compound, symmetry, case, theory, remark, result, experiment
KHgTlTe, F-43m, -, PBEsol, -, lowest q = 0 optical phonon frequency ν_opt (minus sign if imaginary) 38.60 1/cm; extraordinary minus ordinary refractive index 0.000, -
Ba2CuGa7, Cmm2, "Al_Ga (site 2 of 5), 1 of 21 replaced", AM05, doubtful, density of states within about 0.4 eV of the Fermi energy 0.348 states/eV per atom, -
Hf6VC7, C2/m, "neutral v_Hf (site 3 of 3), 42-atom simulation cell, with respect to the elemental phases", HSE06, doubtful: it includes the strain energy of another functional's geometry, formation energy 8.97 eV, -
RhAsP, P21/c, -, PBEsol, -, computed lowest direct band-gap energy E_dir 0.543 eV, -
KCd2Zn2As3(11-20) surface, R-3m, film 4.2 angstroms in thickness, PBEsol, -, conduction band minimum below the vacuum level 2.87 eV, -
PdSe2, Pa-3, "Ni substituting for Pd, 1 in 8", r2SCAN, -, density of states within about 0.4 eV of the Fermi energy 0.569 states/eV per atom, -
Co4NiIn5, P4/mmm, -, PBEsol, -, lattice parameter a 3.088 Å; length of lattice vector c 15.35 Å; volumetric mass density 9.854 g cm⁻³; mean nearest-neighbor separation 2.666 Å; minimum distance between any two atoms 2.663 Å, -
BaO3(010) surface, Aea2, film 14.3 angstroms in thickness, HSEsol+SOC, -, ionization potential (IP) 5.31 eV, -
orthorhombic Ba2SiO4, -, "vanadium-on-Si substitution, 1 of 4 replaced", r2SCAN, -, net spin magnetic moment per cell 1 μB; maximum local spin moment 0.720 μB, -
ordered Mg0.25Cd0.5Hg0.25Te(11-20) surface, R3m, film 9.2 angstroms in thickness, r2SCAN, -, conduction band minimum below the vacuum level 3.84 eV, -
ordered Cd0.5Zn0.5O, Cmmm, "neutral V_O (next to 2 Cd and 2 Zn), calculated in a cell of 32 atoms", DD-r2SCANH, -, computed largest gap near E_F 2.356 eV; computed HOMO-LUMO gap 2.356 eV, -
Hg2ZnSTe2, P3m1, "Li_Hg (next to 4 Te), 1 of 8 replaced", PBEsol, -, lattice parameter a 4.283 Å; length of lattice vector c 10.73 Å; average distance from the dopant site to its 4 nearest neighbors 2.640 Å; change in average atomic volume -2.519 %, -
Zr2VAl3, R-3m, "neutral Zr_V, calculated in a cell of 24 atoms", PBEsol+DMFT, -, largest screened d-shell local moment in the paramagnetic phase 0.723 μB; largest instantaneous d-electron local moment 2.061 μB, -
Cs2AgVS4(010) surface, Fddd, film 13.9 angstroms in thickness, HSE06, -, mean nearest-neighbor separation 2.514 Å; z_max − z_min of the slab's atomic positions 12.65 Å; minimum distance between any two atoms 2.129 Å, -
Zr3SiO, Cmcm, -, r2SCAN, -, cell volume per atom 16.5 Å³/atom, -
Mg2FeRh4Ge, P4/mmm, "neutral Fe_Mg (site 2 of 2), calculated in a cell of 32 atoms", PBEsol, -, density of states within about 0.4 eV of the Fermi energy 0.499 states/eV per atom; spin polarization ratio near the Fermi energy -47.88 %; net spin magnetic moment per cell 22.47 μB; maximum local spin moment 3.314 μB, -
La3GeS2, P-3m1, "(11-20) surface, 8.5 Å film", r2SCAN, -, workfunction 2.84 eV, -
GaAl6As7, I-4m2, "neutral V_As (site 1 of 4), 28-atom simulation cell, with respect to the elemental phases", LDA, doubtful: it includes the strain energy of another functional's geometry, formation energy 3.38 eV, -
zincblende MgSe, -, -, PET-OMat-S (machine-learned potential), -, cell volume per atom 27.0 Å³/atom, -
SrPb3TiVO8, Amm2, -, r2SCAN, -, maximum local spin moment 0.952 μB, -
ordered Hf1.5Ti0.5BiP, P3m1, -, TASK, -, density of states within about 0.4 eV of the Fermi energy 0.301 states/eV per atom, -
Hf2Ir, Fd-3m, -, PET-OMAD-S (machine-learned potential), -, E_f -0.68 eV atom⁻¹, -
Hf2Nb2TiC5, R3m, "neutral Nb vacancy (site 1 of 2), 40-atom cell", r2SCAN+SOC, -, density of states within about 0.4 eV of the Fermi energy 0.269 states/eV per atom, -
Zr2PtPd, Pmn21, -, N12, -, E_f -0.83 eV atom⁻¹, -
AuSnAs, C2, "(100) surface, 6.7 Å film", PBEsol, -, workfunction 4.49 eV, -
TiNb2Ru6Al3, I4/mmm, "neutral Ru_Nb, calculated in a cell of 24 atoms", rev-vdW-DF2, -, density of states within about 0.4 eV of the Fermi energy 0.518 states/eV per atom, -
FrK2F3, P-3m1, -, AK13, -, "relative permittivity ε_r (electronic contribution, averaged over directions) 1.978; mean long-wavelength refractive index 1.407", -
LiYF4, I41/a, -, TASK, -, computed largest gap near E_F 10.32 eV; computed HOMO-LUMO gap 10.32 eV, band gap = 10.0 eV (scheelite)
NiCu3(100) surface, I4/mmm, film 5.3 angstroms in thickness, HSE06, -, computed bandgap 0.00 eV, "bulk Cu0.75Ni0.25 (alloy, Fm-3m): band gap = 0 eV (metallic, no gap)"
TiSi4C5, Imm2, "B_C (next to 4 Si), 1 of 25 replaced", PBEsol, -, substitutional energy 2.08 eV, -
Zr10Ga6C, P-31m, "neutral V_Zr (site 1 of 3), calculated in a cell of 34 atoms", HSE06, -, density of states within about 0.4 eV of the Fermi energy 0.596 states/eV per atom, -
Zr3NbC2N2(11-20) surface, R-3m, film 8.1 angstroms in thickness, HSE06, doubtful: it includes the strain energy of another functional's geometry, surface energy per unit area 3.12 J/m², -